Calculated properties

Nb3Pd (Pm-3n); PBEsol; enthalpy of formation: -0.17 eV atom⁻¹
CaIn2Sb (P4/mmm), with the lattice vectors of CaIn2Bi; WC; DOS near EF (about ±0.2 eV): 0.437 states/eV per atom
Ge3WZr4 (I4/mcm); r²SCAN; computed electronic band gap: 0.00 eV
ErNiSb (F-43m), with the lattice vectors of ErNiBi; HSE06 (remark: doubtful); computed electronic band gap: 0.24 eV
Pd7Pt (Cmmm), under uniaxial strain of +3% in the [001] direction; PBEsol; volume per atom: 14.7 A^3/atom
Bi2LiNaTe4 (Cmmm); SOGGA (remark: doubtful: it includes the strain energy of another functional's geometry); E − E(P2/m ordering): 81.18 meV/atom
In4GaPSb4 (R3m); r²SCAN; enthalpy of formation: -0.18 eV atom⁻¹
BaCaSr2Zn2Bi4 (Cm), -1.5% biaxial strain in the (001) plane; r²SCAN; longest Ca–neighbour distance in the first coordination sphere: 3.329 angstrom; strain perpendicular to the (001) plane: 1.791 %
C8H6N2O2Te4 (P-1), at 1.5 GPa; r²SCAN+D3(BJ); volume per atom: 13.1 A^3/atom
Ag3La2O6Y (C2/m); PBEsol; effective mass of electrons: 0.70 m₀
AsSSc (P4/nmm); PBEsol; enthalpy of formation: -1.42 eV atom⁻¹
As4Ga4PSb (R3m); r²SCAN; crystallographic density Dx: 5.007 g/cm3; average nearest-neighbor distance ⟨dNN⟩: 2.459 angstrom; unit cell dimension a: 3.956 angstrom; length of lattice vector c: 53.69 angstrom; average of the 4 shortest interatomic distances from the Sb site: 2.862 angstrom